Compound  Symmetry  System  Functional  Remark  Result
As1 La1 O1 Ru1  P4/nmm  -  PBEsol+U  -  mean atomic volume 17.6 Å³ per atom
ordered InGaTe0.5S2.5  Cm  -  rVV10  -  formation energy -0.64 eV atom⁻¹
BaSrO4  Pmmn  2 + 2 superlattice  PBEsol  -  mean high-frequency relative permittivity 3.390; direction-averaged n(0) 1.841
Hf1 Mo2 Ta1  P4/mmm  -  PBEsol  -  single-crystal elastic constant C13 149.7 GPa; single-crystal elastic constant C33 289.4 GPa; single-crystal elastic constant C44 39.39 GPa; free-carrier plasma energy averaged over all directions 7.661 eV; in-plane Drude plasma frequency 7.696 eV; ħω_p,c 7.591 eV
Al1 B1 Ga3 Sb5  Imm2  -  TASK  -  calculated Eg 0.38 eV
Ti6Nb2VZn3  Cmmm  -  HISS  -  N(E) within ~0.4 eV of EF 0.807 states/eV per atom
ZrTa2Al4  I4/mmm  -  PBEsol  -  formation energy -0.36 eV atom⁻¹
As5 B1 Ga4  I-4  -  vdW-DF3-opt1  -  calculated min. direct gap 0.925 eV
Ge2 Pd1 Ru1  P4/mmm  -  PBEsol  -  Debye temperature (elastic) 282.3 K
As2 Hf1 Ni1 Sr1  I-4m2  -  vdW-DF-cx  -  calculated Eg 0.00 eV
Hf1 N3 Ti1 Zr1  P-3m1  -  LDA  doubtful: it includes the strain energy of another functional's geometry  formation energy -2.15 eV atom⁻¹
MgAgCu2  P4/mmm  -  TM  -  mean atomic volume 14.2 Å³ per atom
Ca3 Lu2 Rh6 Y1  Cmmm  -  PBEsol  -  lowest ω_opt(Γ) (< 0 if imaginary) 79.55 1/cm
La2 Se3 Sr1  P-3m1  -  r2SCAN  -  mean atomic volume 29.2 Å³ per atom
Al3 Co4 Si1  P4/mmm  -  HSE06  doubtful  shear modulus (VRH average) 101.1 GPa; VRH Young's modulus 246.5 GPa; single-crystal elastic constant C11 216.0 GPa; single-crystal elastic constant C12 105.8 GPa; single-crystal elastic constant C13 97.83 GPa; single-crystal elastic constant C33 289.6 GPa
Al2 Mn1  P6/mmm  -  HSE06  not the ground state  N(E) within ~0.4 eV of EF 0.370 states/eV per atom; spin polarization P close to the Fermi level 4.69 %; Γ-point frequency of the computational cell's topmost phonon branch 338.0 1/cm; max. atomic spin moment ms 4.180 μ_B
Ti2Cu2InGa  P-6m2  on the lattice of Ti2Pd2InGa  r2SCAN  -  e-ph resistivity at room temperature (I ∥ ab) 145.0 micro-ohm cm; 300 K lattice-scattering resistivity along c 20.84 micro-ohm cm; electron-phonon coupling strength λ 0.651; 300 K electron mean free path 2.383 nm
Ir2 O6 Sr1  P-31m  -  MACE-MPA-0 (machine-learned potential)  -  lowest ω_opt(Γ) (< 0 if imaginary) 94.70 1/cm
AgCu2AuSn2  I4mm  +3.6% shear strain between [110] and [001]  PBEsol  -  lowest ω_opt(Γ) (< 0 if imaginary) 48.09 1/cm
Al1 Cu2 Ni2  I4/mmm  +1% biaxial strain in the (001) plane  PBEsol  without LO-TO splitting  highest phonon wavenumber at q = 0 (without LO–TO splitting) 331 1/cm
Ba1 Sc1 Se2  R-3m  -  r2SCAN  -  calculated Eg 0.00 eV
I3 Sn1 Tl1  R-3  -  HSE06  -  formation energy -0.69 eV atom⁻¹
MgPt2In  I4/mmm  -  vdW-DF3-opt1  -  formation energy -0.69 eV atom⁻¹
Hf1 Pd1 Ti1  P4/nmm  -  HSE06  -  mean atomic volume 17.7 Å³ per atom
Hf1 Nb1 Sn1  I4/mmm  -  HSE06  -  mean atomic volume 20.7 Å³ per atom
Al2 As3 Ga1  R3  -  PET-OMAD-S (machine-learned potential)  -  mean atomic volume 22.9 Å³ per atom
Ag2 Cd1 Ge1 S2 Se1 Te1  P1  -  LDA  -  mean atomic volume 24.3 Å³ per atom
Al3 Cu6 Mo1 Ta2  Cmmm  -  r2SCAN  -  mean atomic volume 13.5 Å³ per atom
VZn2Al  P4/mmm  on the lattice of NbZn2Al  PBEsol  -  lowest ω_opt(Γ) (< 0 if imaginary) 141.3 1/cm
Br2 Ca1 Cl1 Sb1 Sr2  P4/mmm  -  PBEsol+D3  -  B0 32 GPa
Hf1 Mg1 O6 Y2  R-3  -  HSE06  -  calculated Eg 6.25 eV
Cu1 Pd2 Zr1  I4/mmm  on the lattice of ZrPd2Au  r2SCAN  -  e-ph resistivity at room temperature (I ∥ ab) 14.13 micro-ohm cm; 300 K lattice-scattering resistivity along c 16.02 micro-ohm cm; electron-phonon coupling strength λ 0.231; 300 K electron mean free path 10.64 nm